Computed values

* Al–Cp bond cleavage in CpAl(N(CH3)2)2* yielding Al(N(CH3)2)2* and surface-bound Cp on the Al/Ru termination of RuAl(110): r²SCAN+rVV10//rev-vdW-DF2 (remark: the same calculation in rev-vdW-DF2 missed its lab check; an adsorbate's ring lies on the surface, and has nearly left its metal; the slab's lower magnetic state isn't used) activation barrier from the adsorbed reactant 0.72 eV
* surface reaction Ir(acac)(CO)2* → Ir(CH3C(O)CC(CH3)O)(CO)2* + H* on the Ir(111) surface carrying 3.7 preadsorbed NH per square nanometre, 1.61 nm² cell, acac: acetylacetonate: rev-vdW-DF2 (remark: this method missed its lab check on clean surfaces' barriers; the layer has a lower arrangement that the search missed; the barrier may be far too high, as the path may not begin at the reactant's lowest pose; the search may have missed a lower arrangement of the layer) activation barrier from the adsorbed reactant 1.05 eV, energy of the transition state relative to the gas-phase reactant -1.58 eV, energy of the transition state less that on the clean surface, both relative to the gas 0.39 eV
* *Al(C2H5)2F → *Al(C2H5)2 + *F on NiAl(100) (Al-terminated): rev-vdW-DF2 (remark: this method missed its lab check) activation barrier from the adsorbed reactant 0.41 eV, energy of the transition state relative to the gas-phase reactant -1.71 eV
* reaction Zr(N(CH3)2)(Cp)* → Zr(Cp)* + N(CH3)2* on Al-terminated D023-ZrAl3(110): RPBE//rev-vdW-DF2 (remark: the barrier may be too low, as DFT didn't follow the whole path) activation barrier from the adsorbed reactant 0.81 eV
* reaction cyclo[C(CH3)CH2CH2CHCH]* → MeCpH* + H* on Hf/N-terminated HfN(100), MeCpH: 1-methylcyclopentadiene: r²SCAN+rVV10//rev-vdW-DF2 (remark: the same calculation in rev-vdW-DF2 missed its lab check) activation barrier from the adsorbed reactant 1.28 eV
* surface reaction SiBrI* → SiBr* + I* over ZrSi2(021), Si-terminated, axes c < a < b: RPBE//rev-vdW-DF2 activation barrier from the adsorbed reactant 0.22 eV
* PH2* → PH* + H* on θ-CuAl2(101) (Al/Cu-terminated): rev-vdW-DF2 (remark: this method missed its lab check) activation barrier from the adsorbed reactant 0.72 eV
* the reaction MoCp(CO)2(NO)* → Mo(CO)2(NO)* + (Cp)* on Mo(110) precovered with 4.6 NH per nm², 1.75 nm² cell: optB88-vdW//rev-vdW-DF2 (remark: the same calculation in rev-vdW-DF2 missed its lab check on clean surfaces' barriers; an adsorbed state may be short-lived; the barrier may be far too high, as the path may not begin at the reactant's lowest pose; DFT didn't follow the whole path) activation barrier from the adsorbed reactant 2.57 eV
* the reaction SiClCH3* → CH3* + SiCl* on Si-terminated HfSi(210) (axes b < c < a): optB88-vdW//rev-vdW-DF2 (remark: the same calculation in rev-vdW-DF2 missed its lab check) activation barrier from the adsorbed reactant 1.21 eV
* CH3CH2I(ads) → CH3CHI(ads) + H(ads) on Ru(0001) at a CO precoverage of 9.8 nm⁻², 1.02 nm² cell: r²SCAN+rVV10//rev-vdW-DF2 (remark: the same calculation in rev-vdW-DF2 missed its lab check on clean surfaces' barriers; further bonds break past the saddle) activation barrier from the adsorbed reactant 1.20 eV
* *CH2CH → *C2H2 + *H on Ni2Al3(10-11) (Al-terminated): rev-vdW-DF2 (remark: this method missed its lab check) activation barrier from the adsorbed reactant 0.64 eV
* CHCCHCHO* dissociation to CHCCHCO* + H* at the (100) surface of rhodium: optB88-vdW//rev-vdW-DF2 (remark: the same calculation in rev-vdW-DF2 missed its lab check) activation barrier from the adsorbed reactant 0.67 eV